DFT results

| Formula | Symmetry | Theory | Average volume per atom [Å³/atom] |
|---|---|---|---|
| CaZnIn | I4/mmm | rMS-RPBEl | 26 |
| HgZn4S2Te3 | R3m | r²SCAN | 26 |